DFT results

We ran GGA-PBEsol on ZnZrF6 (R-3, rhombohedral) (+1.6% uniaxial strain along [0001]) and found that its unit-cell edge length a is 5.642 Å, its c-axis lattice parameter is 14.17 Å, its ρ_calc is 3.451 g cm⁻³, its average nearest-neighbor distance is 2.010 Å, its shortest Zr–X distance (X in the first shell) is 2.008 Å and its longest Zr–neighbour distance in the first coordination sphere is 2.008 Å.
We ran r2SCAN+D3(BJ) on C2HgN2 (I-42d, tetragonal) (at 0.5 GPa) and found that its unit-cell edge length a is 9.446 Å, its c-axis lattice parameter is 8.615 Å, its ρ_calc is 4.366 g cm⁻³, its average nearest-neighbor distance is 1.329 Å, its shortest Hg–X distance (X in the first shell) is 2.027 Å and its longest Hg–neighbour distance in the first coordination sphere is 2.027 Å. As measured, C2HgN2 (tetragonal, I-42d) at ambient pressure has a = 9.643, c = 8.88 Å and a density of 3.996 g/cm³ (298 K).
We ran GGA-PBEsol on GeSi7C2 (R3m, rhombohedral) (-1% biaxial strain in the (0001) plane) and found that its unit-cell edge length a is 3.508 Å, its c-axis lattice parameter is 44.94 Å, its ρ_calc is 3.050 g cm⁻³, its average nearest-neighbor distance is 2.113 Å, its shortest Si–X distance (X in the first shell) is 1.893 Å and its longest Si–neighbour distance in the first coordination sphere is 2.342 Å.
We ran GGA-PBEsol on Fe6SnSi (P4/mmm, tetragonal) and found that its unit-cell edge length a is 3.954 Å, its c-axis lattice parameter is 6.013 Å, its ρ_calc is 8.511 g cm⁻³ and its average nearest-neighbor distance is 2.445 Å.